Calculations on a Ga dangling bond (backed by three N) with added H near the interface of Si3N4 on the polar faces of GaN (0.6 Å into the GaN from interface 1, the Ga face, (0001), of GaN against Si3N4) with DFT-HSE06 (remark: one site in one model; a lower structure may be missing; a form with H as a separate proton is probably lower; not checked against measurements) yield a binding energy (positive if bound) relative to interstitial H 4.9 Å into the GaN (Fermi level at the VBM of GaN) of -2.88 eV.